DFT results

InGaZnO4 in a low-density amorphous state at 5.24 g/cm³, O atom (bonded to 3 In; 3.42 Å from the defect) at an O vacancy (charge 0; the missing O was bonded to 2 In and 1 Ga; nearest metals In at 1.7 Å, In at 1.8 Å, Ga at 2.2 Å, Ga at 2.9 Å and In at 3.4 Å) by HSE06 on r2SCAN geometries (remark: such values missed their lab check; a learned potential made the glass) => C_Q (e²qQ/h) of ¹⁷O 5.98 MHz